We ran r²SCAN + SOC on CB electrons in thallium lead molybdenum oxide Tl<sub>2</sub>PbMo<sub>2</sub>O<sub>8</sub> in #166 and found that its highest power factor over relaxation time (300 K) is 7.8 ×10¹⁰ W/(m K² s), its highest power factor over relaxation time (600 K) is 14 ×10¹⁰ W/(m K² s) and its highest power factor over relaxation time (900 K) is 17 ×10¹⁰ W/(m K² s). When the rubidium lanthanum molybdenum oxide RbLaMo<sub>2</sub>O<sub>8</sub> in #126 (at 600 K) is calculated with r²SCAN, the cubic forces at classical thermal displacements percent of harmonic is 21, the four phonon percent of heat carrying phonons scattering is 16 and the tunnelling percent of conductivity is 38. We ran r²SCAN + SOC on the cobalt scandium chloride CoSc<sub>7</sub>Cl<sub>12</sub> in #148 (remark: The undoped crystal's own electrons and holes change the coefficient by 10 μV/K or more up to 10¹⁹ per cm³ at 300 K, up to 10²¹ at 600 K and up to 10²¹ at 900 K, and the second set's often at heavier doping and lower temperature too. Those values hang on the gap, and on giving electrons and holes the same relaxation time. r2SCAN usually makes a gap too narrow. HSE06 gives these bands a gap of 0.65 eV) and found that its undoped Seebeck coefficient (300 K) is 346 μV/K, its undoped Seebeck coefficient (600 K) is 212 μV/K and its undoped Seebeck coefficient (900 K) is 162 μV/K. We ran r²SCAN + SOC on α-SnS (remark: The undoped crystal's own electrons and holes change the coefficient by 10 μV/K or more up to 10¹⁸ per cm³ at 900 K, and the second set's often at heavier doping and lower temperature too. Those values hang on the gap, and on giving electrons and holes the same relaxation time. r2SCAN usually makes a gap too narrow. HSE06 gives these bands a gap of 1.17 eV) and found that its undoped Seebeck coefficient with scattering by density of states (600 K) is -698 μV/K and its undoped Seebeck coefficient with scattering by density of states (900 K) is -450 μV/K. We ran r²SCAN on Na<sub>2</sub>BeB<sub>2</sub>O<sub>5</sub> in #15 (at 600 K) and found that its lattice thermal conductivity (a) is 2.1 W/(m K), its lattice thermal conductivity (b) is 2.0 W/(m K) and its lattice thermal conductivity (c) is 1.4 W/(m K). We ran r²SCAN on Hf<sub>2</sub>N<sub>2</sub>S in #194 (at 600 K) and found that its lattice thermal conductivity (a) is 10 W/(m K), its lattice thermal conductivity (b) is 10 W/(m K) and its lattice thermal conductivity (c) is 5.2 W/(m K). When mobile holes (h⁺) in lanthanum scandium sulfide LaScS<sub>3</sub> in #62 is calculated with r²SCAN + SOC, the Seebeck coefficient at 600 K (doping 1e+18 per cm³) is 556 μV/K, the Seebeck coefficient at 600 K (doping 1e+19 per cm³) is 361 μV/K, the Seebeck coefficient at 600 K (doping 1e+20 per cm³) is 189 μV/K and the Seebeck coefficient at 600 K (doping 1e+21 per cm³) is 91 μV/K. When CB electrons in Cs<sub>3</sub>HSe<sub>2</sub>O<sub>8</sub> phase III is calculated with HSE06 + SOC, the highest power factor over relaxation time (300 K) is 2.9 ×10¹⁰ W/(m K² s), the highest power factor over relaxation time (600 K) is 8.0 ×10¹⁰ W/(m K² s) and the highest power factor over relaxation time (900 K) is 14 ×10¹⁰ W/(m K² s).